{"formula": "MoAl5", "sg": "#167", "case": "(01-12) surface, top layer Al, then Al and Al and, on the other side, top layer Al, then Al and Mo", "xc": "r²SCAN", "mean surface energy [J/m²]": 1.41, "mean tensile surface stress averaged over directions [N/m]": 1.1}
{"formula": "Co6GaAl5", "sg": "Cmmm", "case": "(001) surface, ending in 3 Co over 3 Al and, on the other side, ending in GaAl2 over 3 Co", "xc": "r²SCAN", "mean surface energy [J/m²]": 2.74, "mean tensile surface stress averaged over directions [N/m]": 3.6}
{"formula": "YRu2RhB2", "sg": "#65", "case": "(110) surface, top layer B, then RuRh and, on the other side, top layer YRu, then B", "xc": "r²SCAN", "mean surface energy [J/m²]": 2.32, "mean tensile surface stress averaged over directions [N/m]": 0.3}
{"formula": "Cu2InBSe4", "sg": "I-4", "case": "(102) surface, ending in half a plane of Se over Se and Cu2InBSe2 and, on the other side, ending in half a plane of Se over Cu2InBSe2", "xc": "r²SCAN", "mean surface energy [J/m²]": 0.45, "filled surface states above valence top [eV]": 0.23, "mean tensile surface stress averaged over directions [N/m]": 0.3}